amorphous Al2O3/amorphous InGaZnO4 heterostructure, added F atom (bonded to 1 Al at 1.81 Å and 1 Ga at 1.91 Å with an angle of 120°; 0.9 Å into the amorphous Al2O3 from the interface) at an O vacancy with added F (charge +1; 0.9 Å into the amorphous Al2O3 from the interface) in a stack by HSE06 (remark: one small model of the interface; includes a wider rearrangement of the stack; atoms move off their sites) => intrinsic-atomic-orbital (IAO) charge of F (ground state) -0.48 e
amorphous Al2O3/amorphous In3GaZn2O8 heterostructure, added F atom (bonded to 1 Al at 1.73 Å; 0.3 Å into the amorphous Al2O3 from the interface) at an O vacancy with added H and F (charge +2; 1.5 Å into the amorphous Al2O3 from the interface) in a stack by HSE06 (remark: one small model of the interface; includes a wider rearrangement of the stack) => intrinsic-atomic-orbital (IAO) charge of F (ground state) -0.54 e